{"formula": "Cs2CaZn2O4", "sg": "C2/m", "xc": "r2SCAN meta-GGA", "distance to the convex hull [meV/atom]": 32, "cohesive energy [eV per atom]": 3.82, "density [g/cm3]": 5.27}
{"formula": "Sc6PdGa5", "sg": "Cmmm", "xc": "r2SCAN meta-GGA", "Ga 4p PDOS per atom integrated over occupied states": 2.5, "barycentre of the filled part of the Ga 4p band referenced to the Fermi energy [eV]": -2.62}